DFT results

We ran r2SCAN+D3(BJ) on HgIn in R-3m, No. 166 and found that its near-Fermi-level density of states (DOS, window half-width ≈ 0.2 eV) is 0.420 states/eV per atom and its average Fermi velocity is 12.26 10⁵ m/s.
When VNbO4 in I-4m2, No. 119 is calculated with r2SCAN, the near-Fermi-level density of states (DOS, window half-width ≈ 0.2 eV) is 0.276 states/eV per atom, the spin polarisation in the vicinity of the Fermi level is 83.73 % and the maximum atom-resolved spin moment is 1.785 μ_B.
We ran PBE on simple cubic elemental bismuth in Pm-3m, No. 221 and found that its near-Fermi-level density of states (DOS, window half-width ≈ 0.2 eV) is 0.594 states/eV per atom and its average Fermi velocity is 15.85 10⁵ m/s.
We ran PBEsol on CrSb in P63/mmc (at 10 GPa) and found that its near-Fermi-level density of states (DOS, window half-width ≈ 0.2 eV) is 0.592 states/eV per atom, its average Fermi velocity is 4.142 10⁵ m/s, its spin polarisation in the vicinity of the Fermi level is 19.18 % and its maximum atom-resolved spin moment is 2.344 μ_B. In experiments on CrSb (hexagonal, P63/mmc) at ambient pressure, the ordered moment is 2.7 μB (for Cr, neutron diffraction).